First-principles data

TMS-functionalized α-cristobalite SiO2(101) with 2.4 O-TMS and 2.4 OH per nm², C atom (in C2H4O; bonded to H, O and C, and to C of the surface) of reacted MeCHO (turned into C3H7O (with CH3 from the slab, on Si)), areal coverage of 0.61 per square nanometer | PBEsol ΔSCF on r²SCAN+rVV10 geometries (remark: its lab check passed, but had no case like this; one of several forms of this termination; other products may be lower) | core-level C 1s binding energy (from the vacuum level of the adsorbate-free surface, calibrated to one measured line): 291.63 eV
anatase TiO2 with 1 Ba for Ti and 2 Ta for Ti in 8 formula units, lowest arrangement found, stress-free, space group P2 | r²SCAN+rVV10 (remark: not checked against measurements) | shortest lattice constant: 3.828 Å | middle lattice constant: 3.828 Å | longest lattice constant: 10.913 Å | volume per formula unit: 39.97 Å³ | largest displacement from an ideal site: 0.93 Å
the aqueous cleavage of the In-As bond of InCl2(H2O)-AsH2 (a cluster model of InAs) by H3PO4, 3 further explicit waters, etchant at 1 mol/L, a path on which the metal first binds the new group | ωB97M-V/SMD//B3LYP-D4 (remark: this method missed its lab check; includes the metal's uptake of water; the metal may hold too few waters) | electronic energy of the product complex relative to the separated reactants: -44.1 kJ/mol
monoclinic HfO2 in P21/c, substitutional B impurity at the Hf site (BHf), charge -1, B relaxed off the site, like an interstitial beside a vacancy, no free-carrier scattering, 1e20 defects/cm³, axes a < b < c | r²SCAN + T-matrix and Boltzmann transport (remark: this method missed its lab check on dopants that give free carriers; the defect's scattering is probably a little low; the host's anharmonic force constants fit less well than usual) | lattice thermal conductivity at 300 K (along a): 9.94 W/(m K) | lattice thermal conductivity at 300 K (along b): 10.8 W/(m K) | lattice thermal conductivity at 300 K (perpendicular to a and b): 8.65 W/(m K)
SiH2(NMe2)2 adsorbed on bare C54-TiSi2(001), intact molecule, surface coverage 0.64 nm^-2 | r²SCAN+rVV10 (remark: the thin slab distorts; the surface is metastable, as it has a lower form) | net Bader charge on the adsorbate: -0.80 e | work function change on adsorption: -0.31 eV
reaction MoHF2(g) + e⁻ → MoF2(g) + H⁻(g) | PBE0-D3(BJ)//ωB97X-D3(BJ) (remark: not checked against measurements) | thermochemical threshold energy at 0 K: 2.01 eV
cyclo[CH2CH2CH2CH2CH2] adsorbed on Al-terminated γ-TiAl(110) | optB88-vdW//rev-vdW-DF2 (remark: the same calculation in rev-vdW-DF2 missed its lab check on binding energies) | harmonic free energy of adsorption at 10 Pa (200 °C): 0.68 eV | harmonic free energy of adsorption at 10 Pa (300 °C): 0.90 eV | harmonic free energy of adsorption at 10 Pa (400 °C): 1.12 eV
cubic Y2O3 in Ia-3, Y-site vacancy (VY), charge +2, spin 3/2, on the Y site with 6 O at a mean 2.28 Å, about C2 symmetry, nucleus: O with 3 Y at 2.28 to 2.40 Å, with the most spin, mean of 2 alike | HSE06 (remark: the state is in doubt; the ground state is unsure) | principal ¹⁷O hyperfine value (smallest in size): 28.6 MHz | principal ¹⁷O hyperfine value (middle in size): 29.1 MHz | principal ¹⁷O hyperfine value (largest in size): -99.2 MHz | core-polarization part of the isotropic ¹⁷O hyperfine coupling: 35.9 MHz